First-principles data

- Ga₇As₄Sb₃ (R3m): PBEsol lowest optical phonon at the zone centre (negative if imaginary) 28.80 cm⁻¹, mean lattice thermal conductivity at 300 K 15.51 W/(m K), lattice thermal conductivity across the c axis at 300 K 17.15 W/(m K), lattice thermal conductivity along the c axis at 300 K 12.22 W/(m K), mean lattice thermal conductivity at 300 K with a single isotope of each element 15.76 W/(m K)